First-principles data

Formula, Space group, Case, Method, Remark, Magnetization M [μB per atom], measured
CoRhCaP2, I-4m2, at 4 GPa, r2SCAN, -, 0.23, -
PtCoSn, C2/m, on the lattice of PtCoGa, PBEsol, -, 0.14, -
AuV, Pm-3m, -, PBEsol, -, 1.14, -
PdFe2B2, P4/mbm, -, PBEsol, -, 0.72, -
AlNiCoNb, P4/nmm, -, r2SCAN, doubtful, 0.41, -
Ga3U, P4/mmm, -, WC, not the ground state, 0.00, -
Au2Ni7, P-62m, -, r2SCAN, -, 0.57, -
Au2NiCo3Mn2N, Fmm2, -1.5% (001) biaxial strain, r2SCAN, -, 1.41, -
Sn3IrCe, I4mm, -, r2SCAN, -, 0.20, -
Mn4CoCu7Al4, P-43m, -, TM, -, 0.92, -
Sn3VS6Se2, C2, -, PBEsol, -, 0.08, -
MoLi2NaO4, P-42c, -, LAK, -, 0.12, -
Ni3CoFe4, P4/mmm, -, r2SCAN, -, 1.89, -
Co5Al4, I4/mmm, -, optB88-vdW, -, 0.53, -
PtCr2WP, P4/mmm, -, PBEsol, -, 0.00, -
Co5Pt, P-62m, -, r2SCAN+rVV10, -, 1.58, -
BaLaNiSbO6, Cm, at 8 GPa, mBJ, -, 0.20, -
RhFe4Cr, F-43m, +1.5% (001) biaxial strain, r2SCAN, -, 2.55, -
TiCo3, Fm-3m, -, PBEsol, -, 0.74, -
MnLaNP, P4/nmm, +3% (001) biaxial strain, PBEsol, -, 0.11, -
C14H12CoN2O10, P-1, at 8 GPa, SCAN, -, 0.00, -
Sn3V2Se10, C2/m, -, HSEsol, -, 0.19, -
Ir3Cr, P6_3/mmc, "under uniaxial strain of +2.25% in the [0001] direction, other dimensions fixed", LDA, -, 0.00, -
V2PtGe4, R-3m, at the lattice parameters of PtNi2Ge4, r2SCAN+rVV10, -, 0.61, -
Al2Co3Mn, P-3m1, -, PBEsol, -, 0.68, -
CoRh2ScB, P4/mmm, -, PBEsol, -, 0.19, -
Pt3Fe2Mo, P4/mmm, -2.4% (001) biaxial strain, LDA, -, 1.01, -
Ni3Cu3V2, Pmmm, -, PBEsol, -, 0.63, -
cubic perovskite NiTlF3, Pm-3m, +2% (110) biaxial strain, PBEsol, -, 0.00, "unstrained NiTlF3 (6H, P63/mmc): saturation moment per atom 0.084 μB (77 K)"
NiPt12Re3, P4/mmm, -, HSE06, -, 0.55, -
Fe2Gd2O3Se2, I4/mmm, -, r2SCAN, -, 2.44, -
CrCuSr2O3S, Pmmn, 90-degree spiral spin configuration, PBEsol+U, -, 0.00, -